First-principles data

crystal  symmetry  case  method  E_vac − E_VBM [eV]  experimental value
orthorhombic BaCaCdAsBi  Cmc21  (100) surface, 4.6 Å film  r²SCAN  3.0  -
monoclinic Sr2SbSnP  P21/m  (010) surface, 13.2 Å film  r²SCAN  3.9  -
PbSn2Te3  Immm  (010) surface, 12.7 Å film  r²SCAN  4.3  -
tetragonal BiOBr  -  2D form, 2 layers  rev-vdW-DF2  7.3  BiOBr (P4/nmm): ionisation energy = 5.94 eV (as-prepared powder, UPS)